Computed values

Calculations on LiNi$_{2}$FeO$_{4}$ (lithium nickel iron oxide) (space group Imma) with r2SCAN+U yield a ΔE$_{f}$ of -1.56 eV per atom.
With r²SCAN, we obtain for LaAu3In4 (space group R-3m) a ΔE$_{f}$ of -0.50 eV per atom.
Calculations on HfHCl (space group R-3m) with r2SCAN+rVV10 yield a ΔE$_{f}$ of -1.23 eV per atom.
Calculations on LiNbAs (lithium niobium arsenide) (space group Pnma) with r²SCAN yield a ΔE$_{f}$ of -0.61 eV per atom.
Calculations on antiperovskite Cr$_{3}$GaN (space group Pm$\bar{3}$m) (non-spin-polarized) with r²SCAN yield a ΔE$_{f}$ of -0.11 eV per atom.
Calculations on RbCd$_{4}$As$_{3}$ (rubidium cadmium arsenide) (space group P4/mmm) with r2SCAN+rVV10 yield a ΔE$_{f}$ of -0.33 eV per atom.
With HSE06, we obtain for BaZn$_{2}$N$_{2}$ (barium zinc nitride) (space group I4/mcm) a ΔE$_{f}$ of -0.16 eV per atom.
With r²SCAN, we obtain for Li$_{4}$TiGeO$_{6}$ (space group C2/m) a ΔE$_{f}$ of -2.50 eV per atom.
With HSE06+D3, we obtain for BiInSe3 (space group R3m) a ΔE$_{f}$ of -0.53 eV per atom.
Calculations on aluminum antimonate (space group I4$_{1}$md) with HSE06 yield a ΔE$_{f}$ of -2.15 eV per atom.
With r2SCAN+rVV10, we obtain for Cs$_{3}$RbAgI$_{3}$ (cesium rubidium silver iodide) (space group R$\bar{3}$m) a ΔE$_{f}$ of -1.28 eV per atom.
Calculations on NaBaIrH6 (space group F-43m) with GGA-PBEsol yield a ΔE$_{f}$ of -0.57 eV per atom.
Calculations on CdSb$_{2}$O$_{6}$ (space group P$\bar{3}$1m) with HSE06 yield a ΔE$_{f}$ of -1.39 eV per atom.
With r²SCAN, we obtain for the Li-Pd-Cu compound LiPdCu$_{6}$ (space group I4/mmm) a ΔE$_{f}$ of -0.09 eV per atom.
Calculations on Nb$_{2}$HTe$_{4}$ (space group R3m) with r²SCAN yield a ΔE$_{f}$ of -0.54 eV per atom.
Calculations on B-tantala (space group C2/c) with r²SCAN yield a ΔE$_{f}$ of -3.09 eV per atom. Measurements on Ta2O5 (phase not stated) find a formation enthalpy of -2050 kJ/mol (293 K).
Calculations on 3R-zirconium dichloride with rev-vdW-DF2 yield a ΔE$_{f}$ of -1.88 eV per atom. When ZrCl2 (phase not stated) is measured, the formation enthalpy is -120 kcal/mol (single crystal, 298.15 K).
Calculations on LuAuTe2 (space group P-421m, tetragonal) with r2SCAN+rVV10 yield a ΔE$_{f}$ of -0.93 eV per atom.
Calculations on KPt2Se3 (space group R-3m) with r2SCAN+rVV10 yield a ΔE$_{f}$ of -0.72 eV per atom.
With HSE06, we obtain for SrZn$_{2}$Sb$_{2}$ (strontium zinc antimonide) (space group P$\bar{3}$m1) a ΔE$_{f}$ of -0.60 eV per atom.
With r²SCAN, we obtain for KIr$_{2}$P$_{2}$ (potassium iridium phosphide) (space group I4/mmm) a ΔE$_{f}$ of -0.74 eV per atom.
With r²SCAN, we obtain for Na4Mg4Bi3Sb (space group Pmc21) a ΔE$_{f}$ of -0.52 eV per atom.
With r²SCAN, we obtain for NaMgPd2 (space group P4/mmm) a ΔE$_{f}$ of -0.40 eV per atom.
Calculations on CsInF$_{2}$ (cesium indium fluoride) (space group C2/c) with r²SCAN yield a ΔE$_{f}$ of -2.38 eV per atom.